At the r2SCAN meta-GGA level, Ba4IrIn in C2/c shows a calculated band gap of 0.00 eV.
At the r²SCAN+rVV10 level, Ba2RhP in R3m shows an elastic constant (C11) of 58.8 GPa, an elastic constant (C12) of 35.3 GPa, an elastic constant (C13) of 3.4 GPa, an elastic constant (C33) of 29.5 GPa, an elastic constant (C44) of 0.9 GPa and an elastic constant (C14) of 0.5 GPa.